| Crystal | Space group | Method | Remark | Excess enthalpy over a mechanical mixture of R3̄m CBiO₃ and R3̄m CSbO₃ [meV atom⁻¹] |
|---|---|---|---|---|
| C2BiSbO6 | R3m | DFT-LDA | doubtful: the cell and its end members may not have kept one structure | 0.932 |